Computed values

Formula, Symmetry, System, Theory, Remark, Result
SiO2 on the polar faces of GaN, -, O atom (bonded to 1 Si at 1.60 Å and 1 Ga at 1.82 Å with an angle of 126°; 2.5 Å from the defect's centre; 0.9 Å into the amorphous SiO2 from the interface at the Ga face (0001) of GaN) at a Ga dangling bond (backed by three N) with added OH (charge 0; 0.4 Å into the amorphous SiO2 from the interface at the Ga face (0001) of GaN) in a stack, HSE06 ΔSCF, atoms' shifts narrowly missed their lab check; one small model of the interface, core-level O 1s binding-energy shift (relative to the mean line inside the amorphous SiO2 without the defect) -1.25 eV
the reaction Ru(CH2CHCHCH2)(PhEt)* + O* → Ru(cyclo[C(CHCH3)CHCHCHCHCH])(CH2CHCHCH2)* + OH* on Ru(0001), -, PhEt: ethylbenzene, harmonic transition-state theory on rev-vdW-DF2, "this method missed its lab check on barriers; a bond is so stretched that an adsorbate may be little more than its pieces; the barrier may be too low, as DFT didn't follow the whole path; the barrier may be far too high, as the path may not begin at the reactant's lowest pose", "log10 of the forward rate constant in s⁻¹ (200 °C, per site at unit coverages) -5.3; log10 of the forward rate constant in s⁻¹ (300 °C, per site at unit coverages) -2.2; log10 of the forward rate constant in s⁻¹ (400 °C, per site at unit coverages) 0.0"
"Ir(111), with a quarter layer of O in fcc hollows (2×2)", -, "band of the skeletal bend at CH bonded to two C and Ru (mixed with the bend of CH bonded to two C and Ru; the 2nd highest in wavenumber of 3 such; one mode per cell) at the reacting site after the step Ru(EtCp)2 → C14H17Ru* + H* (Ru(EtCp)2 dissociates at a C-H bond of an ethyl's CH3), 1.0 nm² cell", rev-vdW-DF2, not checked against measurements; the product may have lower forms, "infrared intensity (per cell, field normal to the surface) 0.0 km/mol"
2H-tungsten diselenide, P6_3/mmc, "oxygen–niobium defect pair (O_Se–Nb_W), 2H polytype, experimental lattice constants, charge state -1", DFT-r2SCAN, -, Bader charge of W (mean over 2 atoms 2.4 Å from the defect's centre) 1.27 e; Bader charge of Se (one atom 2.5 Å from the defect's centre) -0.60 e; Bader charge of Se (mean over 2 atoms 2.8 Å from the defect's centre) -0.64 e; Bader charge of Se (mean over 2 atoms 3.4 Å from the defect's centre) -0.62 e; Bader charge of W (mean over 2 atoms 3.5 Å from the defect's centre) 1.07 e; Bader charge of Se (mean over 2 atoms 3.5 Å from the defect's centre) -0.57 e
amorphous SiBCN network in which 8% of the atoms are hydrogen (simulation cell Si28B24N54C8H10), -, "reaction Si-C + CH3OH → Si-OCH3 + H-C of one molecule with one Si-C bond, single typical site: bond length 1.9 Å, Si under attack with 2 N and 2 C neighbors, departing C with 2 B and 2 Si neighbors and angles to the bond of 95°, 115° and 130°", PBE0-D3(BJ) on r2SCAN+rVV10 geometries, the glass is a bond-switching model; this glass's gap and easiest reactions may be those of defects; the attacked bond doesn't fully break, calculated gap of the cell at Γ (at the transition state) 4.08 eV; calculated gap of the cell at Γ (in the product) 3.94 eV
m-ZrO2(001) with a bridging OH density of 7.5 nm⁻², -, "etch step *Zr + *OH + HF(g) + NH3(g) → *Zr-F + H2O(g) + NH3(g) (HF turning OH into H2O, with NH3 as the proton's relay), periodic slab with a lateral area of 1.07 nm²", HSE06-D3(BJ)//r2SCAN+rVV10, not checked against measurements; other bonds change too, "reaction energy (from the separated reactants to the separated products, at the best site found) -0.42 eV"
amorphous In-Ga-O with In:Ga = 2:1, -, "O atom (neighbours Ga at 1.94 Å (which has 5 O), In at 2.13 Å (6 O), In at 2.23 Å (6 O), In at 2.27 Å (6 O)), quenched, defect-free, sample ID 3, 1 eV broadening applied, energy calibrant: measured ZnO peak", r2SCAN with a full core hole, not checked against measurements; a learned potential made the glass, peak cross-section of the O K-edge absorption (1st of 2 peaks) 1.32 Mb; peak cross-section of the O K-edge absorption (2nd of 2 peaks) 0.55 Mb
"(001) surface of monoclinic HfO2, hydroxylated with 7.6 bridging OH per nm²", -, "reaction O-TaCl4* + H2O → O-TaCl3(OH)* + HCl (co-reactant's ligand exchange; following O-H* + TaCl5 → O-TaCl4* + HCl; the grafted Ta is bonded to two O of the surface), periodic cell with a 1.06 nm² cross section", r2SCAN+rVV10, not checked against measurements; other bonds change too, reaction energy (from the separated reactants to the separated products) 0.23 eV
Pd2Si (palladium silicide), P-62m, "calcium on the silicon site, most favorable crystallographically distinct site, rich conditions limited only by the pure elements or spontaneous vacancies, no other intermetallics or compounds included", optB86b-vdW on r2SCAN geometries, not checked against measurements, "solution energy (Pd-rich, Ca from bulk Ca) -1.19 eV; solution energy (Si-rich, Ca from bulk Ca) 0.83 eV"
bare rutile GeO2(110), -, "ordered monolayer of the amine C12H27N (R-NH2 → RNH2*, R = dodecyl), coverage 3.74 molecules nm⁻², 2 per surface cell", r2SCAN+rVV10 on rev-vdW-DF2 geometries, this kind of calculation missed its lab check; sensitive to the slab's thickness; such changes were mostly too negative, "change in work function on coating (the step in the vacuum level, with no band bending) -3.31 eV"
amorphous Ga-Zn-O with Ga:Zn = 1:1, -, "Ga atom (bonded to 5 O at 1.90 to 1.99 Å), defect-free, melt-quenched sample 4", HSE06 on r2SCAN geometries, such values missed their lab check; a learned potential made the glass, quadrupole coupling C_Q of ⁷¹Ga 15.9 MHz
clean α-Al2O3(1-102) surface, -, "ordered monolayer of the amine C8H19N (R-NH2 → RNH2*, R = octyl), coverage 4.11 molecules nm⁻², 1 per surface cell", rev-vdW-DF2, this kind of calculation missed its lab check, "monolayer thickness (from the uncoated surface's top atom to the molecules', not counting H) 8.6 Å"
beta-gallium(III) oxide, -, "tin–lithium defect pair (Sn_Ga–Li_Ga), charge +1, spin 1, on the Ga site with 4 O at a mean 1.84 Å and the Ga site with 6 O at a mean 2.00 Å, about Cs symmetry, nucleus: Ga with 4 O at 1.82 to 1.86 Å, 3.31 Å from the atom with the most spin, mean of 2 alike", r2SCAN on HSE06 geometries, -, net spin on the atom (in its Voronoi cell) -0.002 electrons
amorphous indium gallium zinc oxide with an atomic ratio of In:Ga:Zn = 3:1:1, -, "O atom (neighbours Zn at 2.09 Å (which has 4 O), In at 2.19 Å (5 O), In at 2.25 Å (5 O), In at 2.31 Å (4 O); 2.42 Å from the defect) at an O vacancy holding one H (charge -1; as H on metal; the missing O was bonded to 2 In and 2 Zn; nearest metals Zn at 1.8 Å, Zn at 1.9 Å, In at 2.1 Å, In at 2.6 Å and Zn at 3.7 Å)", r2SCAN ΔSCF, "not checked against measurements; a learned potential made the glass; it may ionize in a larger cell; metals trap two of the electrons, and in HSE06 such forms are almost never as stable as charge +1; without the cell's charged background, about 0.2 eV higher per unit of positive charge", core-level O 1s binding-energy shift (relative to its element's mean in the defect-free film) -0.38 eV
beta-silicon nitride, -, "hafnium–boron defect pair (Hf_Si–B_Si), energetically preferred configuration in each charge state", DFT-HSE06, the supercell may bias an open shell's anisotropy; not checked against measurements, lowest principal value of the elastic dipole (positive if it expands the crystal) (charge 0) 0.9 eV; middle principal value of the elastic dipole (positive if it expands the crystal) (charge 0) 4.9 eV; highest principal value of the elastic dipole (positive if it expands the crystal) (charge 0) 14.4 eV
amorphous SiOCN network in which 11% of the atoms are hydrogen (simulation cell Si40O40N18C10H14), -, "reaction Si-C + HCl → Si-Cl + H-C of one molecule with one Si-C bond, local environment of one typical 2.02 Å bond: 2 O and 2 C around the attacked Si, 4 Si around the leaving C, whose remaining bonds make 100°, 110° and 122° with that bond", PBE0-D3(BJ) on r2SCAN+rVV10 geometries, "barely checked against measurements; the glass is a bond-switching model; other bonds change too; probably about 0.2 eV too low, to judge by coupled cluster on molecules; the highest of 2 saddles", transition-state energy (relative to the free gas and the empty glass) 1.63 eV; activation barrier (from the molecule's lowest state beside the bond) 2.07 eV
OH-terminated amorphous SiO2 (4.1 OH nm⁻²), -, "band of the Si-O stretch of OH bonded to Si (mixed with the Si-O stretch of O bonded to Hf and Si; the higher in wavenumber of 2 such; one mode per cell) at the reacting site after the step O-H* + O-HfI3* → (O)2HfI2* + HI (earlier: HfI4 binds at O-H and loses I as HI), lateral cell size 1.5 nm²", rev-vdW-DF2, "one small patch, and a learned potential made the glass; the product may have lower forms", mean length of the stretching bonds 1.616 Å
Si(100)-(2×1) passivated with one Cl per dimer atom (two per dimer), -, "etch step (*Si)2(*SiCl)SiCl + Cl(g) → (*Si)2SiCl2 + *SiCl• (Cl• breaking the Si-Si dimer bond; biaxially strained by +2%), lateral cell area of 1.23 nm²", RPBE//r2SCAN+rVV10, not checked against measurements; the product isn't quite the equation's; without the halogen atom's spin-orbit coupling, "reaction energy (from the separated reactants to the product, at the best site found) -0.97 eV"
Mg-for-Ti substitution at the (131) twin boundary of C54-TiSi2, -, "solute density 1.37 per nm², axis labels chosen so that a < b < c", PBEsol + Landauer transport, the same calculation in r2SCAN missed its lab check on pure metals' clean boundaries; may not be converged, specific resistance added to the clean boundary's 0.050 fΩ m²; specific resistance 1.97 fΩ m²; mean electron reflection probability 55.1 %; Landauer conductance per area 0.2799 ×10¹⁵ S/m²
regular O atom (as a self-trapping site) near the interface of amorphous Al2O3 on amorphous InGaZn4O7, -, "site with 1 In and 2 Zn neighbors in amorphous InGaZn4O7, 5.6 Å away from interface 1", DFT-HSE06, one site in one model; the glass itself may hold the carrier; this method missed its lab check, transition level above valence band of amorphous InGaZn4O7 (+1/0) 0.18 eV; transition level below conduction band of amorphous InGaZn4O7 (+1/0) 2.30 eV; transition level above valence band of amorphous Al2O3 (+1/0) -0.13 eV; transition level below conduction band of amorphous Al2O3 (+1/0) 5.57 eV
N on O's site with added F near the interface of amorphous SiO2 on amorphous InGaZnO4 (model 2), -, 3.5 Å into the amorphous InGaZnO4 from interface 1, TASK, one site in one model; one charge is only metastable; the glass itself may hold the carrier; includes a wider rearrangement of the stack; an unsure charge correction; the same calculation in HSE06 missed its lab check, transition level above valence band of amorphous InGaZnO4 (+6/+4) -0.22 eV
3C-silicon carbide, -, "platinum on the silicon site, 3C polytype, charge -1, spin 3/2, about Td symmetry, nucleus: Si with 4 C at 1.87 to 1.89 Å, 6.17 Å from the atom with the most spin, mean of 12 alike", PBEsol on HSE06 geometries, the isotropic part lacks core polarization, isotropic ²⁹Si hyperfine coupling a -0.45 MHz; axial ²⁹Si hyperfine coupling b (A∥ = a + 2b) -0.32 MHz
thermal ALD cycle Ni(CH2CHCH2)2 → Al(N(CH3)2)3 → H2 for NiAl on the Al-terminated (100) face of NiAl, -, "doses: 10 Pa for 2 s then 100 Pa for 10 s then 100 Pa for 10 s, with 5 s purges", a mean-field microkinetic model on rev-vdW-DF2 (worse than guessing on published processes), "this model missed its lab check; growth from the precursor alone may be false; the model has no sink for the precursor's carbon, so any that stays limits growth; no growth of NiAl, with solid C favoured; that may be false, as this functional puts deposition too far uphill; the co-reactant alone keeps depositing its own metal", net Al growth per cycle (200 °C) 0.00 atoms/nm²; net Ni growth per cycle (200 °C) 0.00 atoms/nm²; net Al growth per cycle (400 °C) 0.57 atoms/nm²; net Ni growth per cycle (400 °C) 0.028 atoms/nm²
Sc occupying a single Si vacancy 2.6 Å below the MnP-type RhSi(011) surface with Si termination, -, unit cell with b < a < c, RPBE on rescaled rev-vdW-DF2 geometries, the same calculation in rev-vdW-DF2 missed its lab check on pure metals, "substitution energy (Sc taken from solid Sc, Si returned to solid Si) 0.19 eV; segregation energy (from the like site 4.2 Å deep, negative if this site is favored) -0.87 eV"
Si–Ge bond cleavage in SiH2(GeH3)-GeH3 (a cluster model of SiGe) by F⁻ in aqueous solution, -, "1 extra explicit H2O, etchant concentration 1 mol/L, stepwise via adduct", r2SCAN-D4/SMD//B3LYP-D4, "this method missed its lab check; with so few waters the separated reactants lie too high, so the etchant seems too reactive", Gibbs energy of the product complex relative to the separated reactants (25 °C) -56.1 kJ/mol
"hydroxylated rutile SnO2(110), with 4.7 terminal OH and 4.7 bridging OH per nm²", -, "ordered monolayer of the aminosilane C10H17NSi (O-H* + R-SiMe2(NMe2) → O-SiMe2R* + HNMe2, R = phenyl)", r2SCAN+rVV10 on rev-vdW-DF2 geometries, "not checked against measurements; sensitive to the slab's thickness; a small difference, which magnifies errors", "reaction energy per added molecule (on going from 2.33 to 3.11 per nm², negative if favourable) 1.2 eV"
extra Sn atom in phosphosilicate glass with one P to eight Si, -, "ground-state site in each structural model, averaged over models", DFT-r2SCAN, not checked against measurements; the glass is a bond-switching model; charge or spin leaves the guest in some cells; inside a band, transition level above valence band (+3/+2) -1.21 eV
pristine GaN (10-10) facet, -, "C atom (bonded to O and W, and to N of the surface) of intact adsorbed W(CO)6, coverage 1.01 × 10¹⁴ cm⁻²", PBEsol ΔSCF on r2SCAN+rVV10 geometries, "its lab check passed, but had no case like this; at best metastable, as a reacted form is lower; less sure, as electrons probably drifted into a level that the hole pulls down", "core-level C 1s binding energy (from the vacuum level of the adsorbate-free surface, calibrated to one measured line) 291.84 eV"
wurtzite cadmium selenide, P6_3mc, interstitial iron, r2SCAN+rVV10 with HSE06 band edges, "a lower state may be missing; spin-orbit coupling matters here, and is left out; less sure for a partly filled d or f shell", transition level above valence band (+2/+1) 1.02 eV; transition level below conduction band (+2/+1) 0.57 eV
hydrolysis of the Si–C bond of Si(OH)3-CH3 (a low-k organosilicate cluster model) in aqueous solution, -, "cluster-continuum, 1 added explicit waters, pure H2O, direct pathway without adduct intermediate", ωB97M-V/SMD//B3LYP-D4, this method missed its lab check, "Gibbs energy barrier at 25 °C (largest rise from the reactants or any minimum reached first) 206.4 kJ/mol; log10 of the Eyring rate per bond in s⁻¹ (25 °C, in pure water) -23.4"
cubic STO, Pm-3m, rhenium on the titanium site, DD-RSH-CAM, this charge state isn't settled, "distance from the Re atom to its nearest neighbour, O (charge 0) 2.00 Å; displacement of the Re atom from the lattice site (charge 0) 0.00 Å; distance from the Re atom to its nearest neighbour, O (charge -1) 1.99 Å; displacement of the Re atom from the lattice site (charge -1) 0.00 Å"
"hydroxylated hexagonal La2O3(0001), with 10.0 OH per nm²", -, "surface O atom (bonded to H and 2 La, and to Zr of the adsorbate; level with the adsorbate-free surface's top heavy atom) beside the adsorbed product of the step O-Zr(NMe2)3* + H2O → O-Zr(NMe2)2(OH)* + HNMe2 (earlier: Zr(NMe2)4 binds at O-H and loses NMe2 as HNMe2), coverage 0.83 per nm²", PBEsol ΔSCF on r2SCAN+rVV10 geometries, "its lab check passed, but had no case like this; one of several forms of this termination; the surface is metastable, as it has a lower form; the substrate's O line converged slowly; the product may have lower forms; a little less sure, as it converged slowly", core-level O 1s binding-energy shift (relative to the substrate's own line) 2.37 eV